reactant complex of the gas-phase ligand exchange Ir(hfac)(CO)2 + AlCl3 → IrCl(CO)2 + Al(hfac)Cl2, singlet; hfac: hexafluoroacetylacetonate
functional: r²SCAN-D4//ωB97X-D3(BJ)
remark: not checked against measurements
enthalpy at 298 K relative to the separated reactants: -52.2 kJ/mol

(-111) face of β-ZrF4, ligand transfer F* + B(CH3)3 → CH3* + BF(CH3)2, which hands CH3 to a top Zr atom (originally bonded to 6 F), 1.80 nm² slab cell
functional: HSE06-D3(BJ)//r²SCAN+rVV10
remark: not checked against measurements
adsorption energy before reaction (negative if bound): -0.36 eV
reaction energy (from the separated reactants to the separated products): 0.83 eV
reaction energy (from the separated reactants to the adsorbed products, before desorption): 0.45 eV
desorption energy of the gaseous product: 0.38 eV

a single Ti adatom on Nb(110)
functional: transition-state theory on r²SCAN+rVV10
remark: this method missed its lab check on barriers; functionals disagree on its spin; only a scale, as the barrier is under 3 kT
rate per path of hopping in the easiest direction (250 °C): 1.2e+11 s⁻¹
rate per path of hopping in the easiest direction (400 °C): 2.2e+11 s⁻¹

H-covered Si(110) with one adatom bound to each topmost Si, etch step (*Si)(*SiH)Si(OH)2 + HF(g) → (*SiH)SiF(OH)2 + *SiH (HF breaking the Si-Si back bond; once the site has reacted with 1 H2O), A_cell = 1.25 nm²
functional: r²SCAN+rVV10
Si-F distance at the transition state (a bond that the reaction forms): 2.19 Å
Si-H distance at the transition state (a bond that the reaction forms): 2.12 Å
F-H distance at the transition state (a bond that the reaction breaks): 0.99 Å
Si-Si distance at the transition state (a bond that the reaction breaks): 3.13 Å

α-cristobalite SiO2 (101) with silanol number αOH = 4.9 nm⁻² (single silanols), Cl atom (in Cl2Sb; bonded to Sb; one of 2 alike) of the adsorbed product of the step O-H* + SbCl3 → O-SbCl2* + HCl, at a coverage of 0.61/nm²
functional: r²SCAN on r²SCAN+rVV10 geometries
remark: the product may have lower forms; less sure, as electrons probably drifted into a level that the hole pulls down
Bader charge of Cl (with the core hole, counting its charge): 0.10 e
adsorbate's gain of Bader electrons with the core hole (which overstates the charge transfer): 0.15

Co₁ on bare wurtzite ZnO(10-10)
functional: HSE06+D3(BJ)//r²SCAN+rVV10
remark: the same calculation in r2SCAN+rVV10 missed its lab check on metal adatoms; functionals disagree on its spin
adsorption energy from the free atom (negative if bound): -2.024 eV

amorphous In-Ga-Zn-O (In:Ga:Zn = 10:1:1), O atom (bonded to 3 In and 1 Zn; 3.94 Å from the defect) at interstitial H (charge -1; as H on metal; nearest metals In at 1.8 Å, In at 2.6 Å, In at 2.9 Å, In at 3.0 Å and In at 3.1 Å)
functional: r2SCAN
remark: not checked against measurements; a learned potential made the glass; the structure isn't a minimum in HSE06; usually not the lowest form at this charge; without the cell's charged background, about 0.2 eV higher per unit of positive charge; with the core hole its sign may differ
initial-state O 1s binding-energy shift (relative to its element's mean in the defect-free film): 0.07 eV
initial-state O 1s binding-energy shift (relative to the same atom without the defect): -0.22 eV

amorphous In-Zn-O with In:Zn = 1:5, O atom (neighbours Zn at 2.02 Å (which has 3 O), Zn at 2.05 Å (4 O), Zn at 2.08 Å (4 O), Zn at 2.11 Å (4 O), Zn at 2.17 Å (4 O); 2.75 Å from the defect) at an O vacancy (charge 0; the missing O was bonded to 4 Zn; nearest metals Zn at 1.7 Å, Zn at 1.8 Å, Zn at 1.9 Å, Zn at 2.1 Å and Zn at 3.2 Å), smeared by 1 eV, energy axis anchored to the peak position measured for ZnO
functional: r²SCAN with half a core hole
remark: such values missed their lab check; a learned potential made the glass; it may ionize in a larger cell
onset of the O K-edge absorption (where the cross-section reaches 0.25 Mb): 531.66 eV
centroid of the O K-edge absorption (over 528 to 548 eV): 538.36 eV
peak energy of the O K-edge absorption (1st of 3 peaks): 535.6 eV
peak energy of the O K-edge absorption (2nd of 3 peaks): 536.8 eV
peak energy of the O K-edge absorption (3rd of 3 peaks): 544.5 eV

Ga-on-Al substitution close to the Al2O3/Al0.25Ga0.75N(0001) heterointerface, Al2O3/Al0.25Ga0.75N interface #1 (Ga-polar, (0001)), 2.8 Å on the amorphous Al2O3 side, bonded to 6 O
functional: r2SCAN
remark: one site in one model; shallow levels aren't counted
stable charge across the gap of Al0.25Ga0.75N: 0.00 e

Pca2₁ HfO2 with 6.25% Y on cation sites, compensated by vacancies on 1.56% of O sites, (111) thin film, in-plane biaxial strain -3%, one Hf30Y2O63 quasirandom supercell, homogeneous ferroelectric switching along the polar/spacer layer-exchange path
functional: r2SCAN
remark: not checked against measurements
energy of the reversed state relative to the start, with the dopants left in place: 19.3 meV per formula unit
spontaneous polarization (half the charge switched along c): 52.5 μC/cm²

Ni(CO)3 on the Si-terminated (111) surface of NiSi2 precovered with 15.6 Ni/nm², slab cell with a surface area of 1.15 nm²
functional: rev-vdW-DF2
net Bader charge on the adsorbate: -0.53 e
work function change on adsorption: 0.62 eV
highest harmonic wavenumber of the adsorbate: 1909 cm-1

unfunctionalized GaN(10-10), ordered monolayer of the thiol C11H25NS (R-SH → RS* + H*, R = 11-aminoundecyl, H* on a surface anion), coverage 3.04 molecules nm⁻², 1 per surface cell
functional: optB88-vdW on rev-vdW-DF2 geometries
remark: this kind of calculation missed its lab check; such changes were mostly too negative
change in work function on coating (the step in the vacuum level, with no band bending): -0.98 eV

rhombohedral LaAlO3, interstitial beryllium (Be_{i}) diffusion, path: the lowest for long-range travel, charge +2
functional: r2SCAN
remark: rough, as the host's stress is far from linear; a rival form or path lies close; not checked against measurements
migration volume (positive if pressure raises the barrier): 2.1 Å³
slope of the migration barrier with tensile biaxial strain in the (001) plane: -90 meV/%
slope of the migration barrier with tensile strain under uniaxial stress along [100] (minimum over orientations): -220 meV/%
slope of the migration barrier with tensile strain under uniaxial stress along [100] (maximum over orientations): 177 meV/%

amorphous In-Ga oxide (In:Ga = 1:1), O atom (bonded to 1 In and 2 Ga; 3.93 Å from the defect) at interstitial H (charge -1; as a hydroxyl; nearest metals Ga at 2.3 Å, Ga at 2.5 Å, In at 2.6 Å, Ga at 2.6 Å and In at 2.9 Å)
functional: r2SCAN
remark: not checked against measurements; a learned potential made the glass; metals trap two of the electrons, and in HSE06 such forms are almost never as stable as charge +1; includes a lasting rearrangement of the glass; without the cell's charged background, about 0.2 eV higher per unit of positive charge; with the core hole its sign may differ
initial-state O 1s binding-energy shift (relative to its element's mean in the defect-free film): 0.16 eV
initial-state O 1s binding-energy shift (relative to the same atom without the defect): 0.01 eV

cubic BN (F-43m) with Be at 1.56% of the B positions and a dopant density of 1.3 × 10²¹ /cm³, neutral dopants in a periodic supercell, undoped r2SCAN lattice parameters, without SOC
functional: TASK on r²SCAN geometries
remark: not checked against measurements
Fermi level below the valence band edge (undoped host with as many holes in rigid bands): 0.207 eV
density of states at the Fermi level (undoped host with as many holes in rigid bands): 9.6e+21 per eV per cm³

amorphous InGaZnO4 surface carrying 6.9 × 10¹⁴ OH/cm², band of the bend of OH bonded to two Zn (one mode per cell) at the reacting site before the step O-HfCl3* + H2O → O-HfCl2(OH)* + HCl (earlier: HfCl4 binds at O-H and loses Cl as HCl), 1.2 nm² per periodic cell
functional: r²SCAN+rVV10
remark: such values missed their lab check in r2SCAN+rVV10; one small patch, and a learned potential made the glass; other bonds also changed, which the equation doesn't show
harmonic wavenumber: 802 cm-1
harmonic wavenumber with D in place of H: 596 cm-1

SiH3 adsorbed on Si-terminated PtSi(011) (axes b < a < c) precovered with 4.4 PF3 per nm², 1.58 nm² cell
functional: rev-vdW-DF2
remark: the layer rearranges into a lower form than its reference; an adsorbed state may be short-lived; the search may have missed a lower arrangement of the layer
net Bader charge on the adsorbate: 0.20 e
work function change on adsorption: -0.09 eV
highest harmonic wavenumber of the adsorbate: 2197 cm-1

InAl3P4 in P-43m, Ba_{In}, alloy with ordered site occupancies
functional: r²SCAN with HSE06 band edges
remark: the host's gap may be too narrow; this method missed its lab check
transition level above valence band (+1/0): 0.66 eV
transition level below conduction band (+1/0): 1.74 eV
transition level above valence band (0/-1): 1.13 eV
transition level below conduction band (0/-1): 1.28 eV

gaseous SnOCl, name: chlorooxotin
functional: binary-encounter-Bethe (BEB) theory on G0W0 levels//ωB97X-D3(BJ)
remark: this method missed its lab check
peak total electron-impact ionization cross section: 8.92 Å²

gas-phase reaction SiCl(CH3)3 + SiH(OSiH3)3 → SiH(CH3)3 + SiCl(OSiH3)3, second reactant: a molecular model of a hydride; surface modeled: silica
functional: ωB97X-D3(BJ)
reaction entropy at 298 K and 1 bar: 10.9 J/(mol K)

hydroxylated MgO(111) (13.1 bridging OH/nm²) after OH → Br exchange at 3.3 sites per nm², removal of one surface atom as MgBr2(g), 0.92 nm² slab cell
functional: rev-vdW-DF2//r²SCAN+rVV10
remark: not checked against measurements; an upper bound
removal energy (at the easiest site found, with any ligands taken from the surface): 4.70 eV

amorphous In-Ga-O with In:Ga = 1:2, O atom (bonded to 1 In and 2 Ga; 2.75 Å from the defect) at interstitial H (charge +1; as a hydroxyl; nearest metals Ga at 2.4 Å, In at 2.6 Å, In at 2.7 Å, In at 3.0 Å and Ga at 3.1 Å)
functional: r2SCAN
remark: not checked against measurements; a learned potential made the glass; without the cell's charged background, about 0.2 eV higher per unit of positive charge; with the core hole its sign may differ
initial-state O 1s binding-energy shift (relative to its element's mean in the defect-free film): 0.77 eV
initial-state O 1s binding-energy shift (relative to the same atom without the defect): 0.18 eV

otherwise H-terminated 4H-SiC(11-20), reaction H(g) + SiH2Cl* → SiH2* + HCl(g) (abstraction by a radical) at a surface Si atom, adjacent C-H group, surface supercell of 1.07 nm²
functional: r²SCAN+rVV10
remark: not checked against measurements; the reference surface relaxed to a lower form
adsorption energy before reaction (negative if bound): -0.03 eV
reaction energy (from the separated reactants to the separated products): 0.01 eV

cubic ZnSe, Si_{Zn}, +2 charge state, 1 × 10²⁰ defects per cm³, excluding phonon scattering by free carriers
functional: r²SCAN + T-matrix and Boltzmann transport
remark: this method missed its lab check on dopants that give free carriers; the defect's scattering is probably a little low
lattice thermal conductivity at 300 K (with only the defect's force-constant change): 13.8 W/(m K)

Ag (111) surface, no adsorbates, etch step CF4(g) → CF3 (on 1 Ag) + F (on 3 Ag) (CF4 breaking its C-F bond), 1.15 nm² slab cell
functional: rev-vdW-DF2//r²SCAN+rVV10
remark: not checked against measurements
adsorption energy before reaction (negative if bound): -0.12 eV
reaction energy (from the separated reactants to the product): 0.73 eV

alpha-Al2O3 in R-3c, Ca on Al's site next to interstitial Cu, in its lowest form at each charge
functional: DD-r²SCAN
remark: the supercell may bias an open shell's anisotropy; not checked against measurements
slope of the formation energy with tensile biaxial strain in the (001) plane (charge +2, Fermi level at the valence band top): -368 meV/%
slope of the formation energy with tensile strain under uniaxial stress along [100] (charge +2, Fermi level at the valence band top, minimum over orientations): -144 meV/%
slope of the formation energy with tensile strain under uniaxial stress along [100] (charge +2, Fermi level at the valence band top, maximum over orientations): -121 meV/%

zincblende GaAs, Ga_{As}–As_{Ga} complex, charge -1, spin 1/2, about C3v symmetry, nucleus: Ga with 1 Ga at 2.39 Å and 3 As at 2.47 to 2.50 Å, 4.63 Å from the atom with the most spin, mean of 3 alike
functional: DD-PBE0 on HSE06 geometries
remark: this charge is never the stable one
net spin on the atom (in its Voronoi cell): 0.003 electrons

reaction Rh(cod)(Cp)* → Rh(cod)* + (Cp)* on Rh(111) precovered with 1.3 (Cp) per nm², 1.57 nm² cell, cod: 1,5-cyclooctadiene
functional: r²SCAN+rVV10//rev-vdW-DF2
remark: the same calculation in rev-vdW-DF2 missed its lab check on clean surfaces' barriers; the path may rise further; any barrier to entering the layer is left out; only an estimate, as no saddle converged; the slab's lower magnetic state isn't used
energy of the transition state relative to the gas-phase reactant: -0.93 eV

bare Ir(111), band of the antisymmetric N-C stretch of CH3 bonded to N (mixed with the rock of CH3 bonded to N; the lower in wavenumber of 2 such; one mode per cell) at the reacting site after the step SiMe3* → SiMe2* + Me* (earlier: SiMe3(NMe2) dissociates at its bond to NMe2), 1.0 nm² cell
functional: r²SCAN+rVV10
remark: the product may have lower forms
mean length of the stretching bonds: 1.469 Å
Cartesian force constant between the bond's two atoms (along the bond): 17.7 eV/Å²
share of the named motion in the band: 45 %

(Zn, Ta) co-doped anatase TiO2 (1 Zn_Ti + 2 Ta_Ti in 16 f.u.), most stable configuration found, cell and ions fully relaxed, P-4m2 symmetry
functional: PBEsol
remark: not checked against measurements
calculated band gap: 2.05 eV

InGaAs2, As knock-on, single 13.1 eV PKA trajectory in CuAu-ordered zinc blende, 144-atom cell, T = 0 K, struck atom bonded to 2 Ga and 2 In, kick [1 -0.47 -0.69] at 56° from the nearest bond, line passing 1.2 Å from the In atom 4.8 Å ahead
functional: HSE06 on r²SCAN geometries
remark: not checked against measurements
energy stored in the relaxed damage: 6.43 eV

Si2N2O in Cmc21, B on Si's site next to N on O's site, charge 0, spin 1, about C1 symmetry
functional: HSE06
remark: such values missed their lab check; not corrected for spin contamination
zero-field splitting D (spin-spin part only): 42468 MHz
size of the zero-field splitting E (spin-spin part only): 165 MHz